Compound, System, Method, Remark, Work function of the unfunctionalized surface [eV]
(111) face of bare silver, "ordered monolayer of the thiol C6H6S (R-SH → RS* + ½ H2, R = phenyl), 4.63 molecules per nm², 2 per cell", r²SCAN+rVV10 on rev-vdW-DF2 geometries, not checked against measurements, 4.53
bare Mo(110), "ordered monolayer of the carboxylic acid C3H6O2 (R-COOH → RCOO* + ½ H2, R = ethyl), 4.77 molecules per nm², 1 per cell", BEEF-vdW on rev-vdW-DF2 geometries, not checked against measurements, 4.79
(111) face of bare copper, "ordered monolayer of the thiol C12H10S (R-SH → RS* + ½ H2, R = biphenyl-4-yl), 4.55 molecules per nm², 2 per cell", optB88-vdW on rev-vdW-DF2 geometries, not checked against measurements; noisy by about 0.05 eV, 5.06
(110) face of bare tungsten, "ordered monolayer of the carboxylic acid C9H18O2 (R-COOH → RCOO* + ½ H2, R = octyl), 4.04 molecules per nm², 2 per cell", rev-vdW-DF2, not checked against measurements, 5.07
(110) face of bare tantalum, "ordered monolayer of the carboxylic acid C19H38O2 (R-COOH → RCOO* + ½ H2, R = octadecyl), 3.72 molecules per nm², 2 per cell", optB88-vdW on rev-vdW-DF2 geometries, not checked against measurements; noisy by about 0.05 eV, 5.00
(111) face of bare iridium, "ordered monolayer of the thiol C4H10S (R-SH → RS* + ½ H2, R = butyl), 4.49 molecules per nm², 2 per cell", rev-vdW-DF2, not checked against measurements, 5.79
bare Au(111), "ordered monolayer of the thiol C12H10S (R-SH → RS* + ½ H2, R = biphenyl-4-yl), 4.58 molecules per nm², 2 per cell", rev-vdW-DF2, not checked against measurements; without the herringbone reconstruction, 5.48
bare Co(0001), "ordered monolayer of the amine C18H39N (R-NH2 → RNH2*, R = octadecyl), 4.76 molecules per nm², 1 per cell", optB88-vdW on rev-vdW-DF2 geometries, not checked against measurements; noisy by about 0.05 eV, 5.25